perovskite SrIrO3, (0 1 0) facet, slab: large
functional: DFT-r2SCAN
hydrogen adsorption energy calculated with the r²SCAN functional: -1.04 eV
*CH3 adsorption energy ΔE from r2SCAN: -0.40 eV
ΔE(H*) − ΔE(CH3*) computed with r2SCAN: -0.63 eV

CaMg2Pt [Cmcm, no. 63], (0 1 0) facet
functional: DFT-r2SCAN
hydrogen adsorption energy calculated with the r²SCAN functional: -0.39 eV
*CO adsorption energy ΔE from r2SCAN: -1.051 eV
ΔE(H*) − ΔE(CO*) computed with r2SCAN: 0.66 eV

L12 MnNi3 [Pm-3m, no. 221], (1 1 1) facet
functional: DFT-r2SCAN
hydrogen adsorption energy calculated with the r²SCAN functional: -0.66 eV
sulfur adsorption energy calculated with the r²SCAN functional: -2.27 eV
r²SCAN adsorption energy difference ΔE_H* − ΔE_S*: 1.61 eV

TiTa2B2 [P4/mbm, no. 127], (2 0 1) facet
functional: DFT-r2SCAN
hydrogen adsorption energy calculated with the r²SCAN functional: -1.216 eV